Calculated properties

| compound | symmetry | system | method | remark | calculated band gap [eV] | experiment |
|---|---|---|---|---|---|---|
| tetragonal MgHg2Zn2Se5 | I-4m2 | - | HSE06 | - | 1.39 | - |
| rock-salt NbC | Fm-3m | +1% biaxial strain in the (110) plane | PBEsol+DMFT | - | 0.00 | unstrained NbC (NaCl type, Fm-3m): band gap = 0 eV (a metal, no gap) |
| tetragonal Na2MoOBr5 | I4mm | - | mBEEF | not the ground state; doubtful: it relaxed to a cell whose proportions differ from the given one's by over 8% | 1.66 | - |
| orthorhombic Li3CoO4 | Cmmm | cell parameters taken from Li3IrO4 | LDA | - | 0.00 | - |
| cubic ScAgCd2 | Fm-3m | biaxially strained by -0.8% in the (111) plane | HSEsol | - | 0.00 | - |
| triclinic InFeBr6 | P-1 | - | r2SCAN | - | 0.92 | - |
| rhombohedral NaLaIn2Br6 | R3 | - | PBEsol | - | 2.88 | - |
| alpha-B | R-3m | ε_[11-20] = +2.25%, uniaxial | r2SCAN0 | - | 2.86 | unstrained B (phase not stated): band gap = 1.5 eV (0 K) |
| orthorhombic B4NAs3 | Amm2 | - | r2SCAN-L | - | 0.00 | - |
| monoclinic At2I | C2 | - | HISS | - | 1.68 | - |
| tetragonal Cs3RbTe2 | P-4m2 | biaxially strained by -0.75% in the (001) plane | HSE06 | - | 2.52 | - |
| trigonal MgLaNi2Ge2 | P-3m1 | - | GAM | - | 0.00 | - |